First-principles data

Task: estimate the vdW-DF-C09 result for Al5P2SbAs2 in C2.
Answer: mixing enthalpy with respect to C2 Al5P2As3 and C2 Al5P2Sb3 8.310 meV per atom